First-principles data

orthorhombic (Pca2_1) Hf0.5Zr0.5O2(001) ferroelectric capacitor with O-terminated RuO2(100) electrodes at zero bias, 8 cation planes thick, ordered alloy, rutile RuO2 strained to fit the film, abrupt single-domain model, polarization counted from cubic fluorite, with 1/2 N added for each outermost cation at its top interface, polarized toward the top interface, at the interface that the polarization points away from by r2SCAN+rVV10 (remark: not checked against measurements) → areal density of contacts from the film's Hf to the electrode's Ru 6.3 per nm², shortest length of contacts from the film's Hf to the electrode's Ru 3.08 Å, mean length of contacts from the film's Hf to the electrode's Ru 3.24 Å
bare a-InGaZnO4, loss peak (mostly the antisymmetric C-H stretch of CH3 bonded to Al) in the infrared difference spectrum (after less before, reacting groups only, field normal to the surface, 20 cm-1 line width) of the step AlMe2* → AlMe* + Me* (earlier: AlMe3 monomer dissociates at its bond to Me), computational cell 1.2 nm² in area by r2SCAN+rVV10 (remark: not checked against measurements; one small patch, and a learned potential made the glass; the product may have lower forms) → infrared intensity lost (per cell, as that of one line of the same height) 10 km/mol
otherwise clean Si(001)-2×1, with its top layer of Ge, band of the wag of SiH2 bonded to two Ge (one mode per cell) at the reacting site before the step SiH2* → SiH* + H* (bridging neighbouring atoms of two dimers in one row (Ge and Ge)), computational cell 2.4 nm² in area by DFT-PBEsol → harmonic wavenumber 592 cm-1
amorphous Ga-Zn oxide (Ga:Zn = 1:1), O atom (bonded to 1 Ga and 2 Zn at 1.81 to 1.98 Å) (the lower in coupling of 2 such), defect-free, quenched sample 5 by r2SCAN with semicore states (remark: such values missed their lab check; a learned potential made the glass) → quadrupole coupling C_Q of ¹⁷O 4.70 MHz
α-cristobalite SiO2(101) with 4.9 Q³ silanols/nm², C atom (in a molecule with no bond to the surface; bonded to 3 H and C; one of 3 alike) of intact adsorbed tBuNHNH2, θ = 0.61 nm⁻² by PBEsol ΔSCF on r2SCAN+rVV10 geometries (remark: not checked against measurements) → core-level C 1s binding-energy shift (relative to C bonded to 3 H and C in gaseous tBuNHNH2, a mean over 3 such atoms) 0.61 eV
VSi2 (vanadium disilicide) in P6_222, no. 180, cleavage fracture on (0001) planes, C40-type structure, split across a 2.11 Å interlayer gap, exposing vanadium and silicon on each face by DFT-r2SCAN (remark: r2SCAN probably overstates the clean faces' magnetism) → traction (at a rigid opening of 1.05 Å) 20.2 GPa, traction (at a rigid opening of 1.4 Å) 9.60 GPa, traction (at a rigid opening of 1.9 Å) 3.87 GPa, traction (at a rigid opening of 2.6 Å) 1.71 GPa, traction (at a rigid opening of 3.6 Å) 0.59 GPa
4H-silicon carbide, vacancy-chlorine pair (v_{Si}–Cl_{C}), on a hexagonal C lattice site and a quasi-cubic Si lattice site, total spin moment 2 μB in the +1 charge state and 1 μB in the 0 charge state by DFT-HSE06 (remark: the spin is unsure; such values missed their lab check) → relaxation energy (charge +1, from the geometry of charge 0) 0.33 eV, Huang Rhys factor (charge +1, from the geometry of charge 0) 5.3, effective phonon energy (charge +1, along the +1/0 configuration coordinate) 51 meV, relaxation energy (charge 0, from the geometry of charge +1) 0.33 eV, Huang Rhys factor (charge 0, from the geometry of charge +1) 4.9, effective phonon energy (charge 0, along the +1/0 configuration coordinate) 58 meV
nitrided SiO2/4H-SiC(11-20), Si atom (bonded to 1 H at 1.74 Å and 4 C at 1.89 to 1.97 Å; bonded to the added H; 3.7 Å into the 4H-SiC from the interface) at interstitial H (charge -1; 3.7 Å into the 4H-SiC from the interface) in a stack by PBEsol ΔSCF on HSE06 geometries (remark: atoms' shifts narrowly missed their lab check; one small model of the interface; the frozen core made Si's shifts 12% too large in test molecules) → core-level Si 2p binding-energy shift (relative to the same atom without the defect) -0.59 eV, initial-state part of the Si 2p shift (relative to the same atom without the defect) -0.53 eV, final-state (screening) part of the Si 2p shift (relative to the same atom without the defect) -0.06 eV
cubic yttria, nitrogen-hafnium pair (N_{O}–Hf_{Y}), charge +1, spin 1/2, on the Y site with 6 O at a mean 2.28 Å, about C1 symmetry, nucleus: O with 4 Y at 2.24 to 2.32 Å, 3.04 Å from the atom with the most spin by r2SCAN on HSE06 geometries (remark: in a test radical the isotropic part was over 25% off the all-electron value) → isotropic ¹⁷O hyperfine coupling a -2.90 MHz, axial ¹⁷O hyperfine coupling b (A∥ = a + 2b) -2.55 MHz
half-monolayer O on Mo(110), (2×1) structure with O in threefold-coordinated hollow sites, one impact of a neutral 35 eV Ar atom, incident along the normal, on a line that passes 0.97 Å from Mo 0.1 Å below the top and 1.70 Å from Mo at the top, slab at 0 K, at the moment of the greatest force on the projectile by r2SCAN molecular dynamics (remark: one trajectory, not a mean) → force on the projectile 53.9 eV/Å, distance from the projectile to the nearest Mo atom 1.57 Å, depth of the projectile (below the host's highest atom, negative above it) -1.00 Å, kinetic energy of the projectile 13.59 eV
(110) ZnF2 surface, ligand transfer F* + SiCl3(CH3) → Cl* + SiFCl2(CH3), which hands Cl to a top Zn atom (originally bonded to 5 F), periodic surface cell, 1.65 nm² in area by transition-state theory on ωB97M-V//r2SCAN+rVV10 (remark: r2SCAN+rVV10 missed its lab check on barriers) → log10 of the rate of crossing the barrier in s⁻¹ (from the gas at 1 Torr, per free site, 150 °C) 2.0, log10 of the rate of crossing the barrier in s⁻¹ (from the gas at 1 Torr, per free site, 250 °C) 1.6, log10 of the rate of crossing the barrier in s⁻¹ (from the gas at 1 Torr, per free site, 350 °C) 1.5, log10 of the rate constant of crossing the barrier in s⁻¹ (from the adsorbed state, 150 °C) 3.1, log10 of the rate constant of crossing the barrier in s⁻¹ (from the adsorbed state, 250 °C) 4.7, log10 of the rate constant of crossing the barrier in s⁻¹ (from the adsorbed state, 350 °C) 5.9
elementary step Si2H6* → 2 SiH3* on a tetragonal MoSi2(112) slab with Si termination and 5.6 I/nm² preadsorbed, slab area 1.24 × 10⁻¹⁴ cm² per cell by RPBE//rev-vdW-DF2 (remark: the surface itself rearranges; the barrier may be far too high, as the path may not begin at the reactant's lowest pose; the layer rearranges into a higher form than its reference, and a lower one may exist; the search may have missed a lower arrangement of the layer) → reverse activation barrier from the separately adsorbed products 1.65 eV